Simulation summary

| Compound | Symmetry | Theory | Net magnetic moment [μB per atom] |
|---|---|---|---|
| MnMoO(PO4) | C2/c, No. 15 | r²SCAN | 0.25 |
| CaAlSn5 | R-3m | r²SCAN | 0.00 |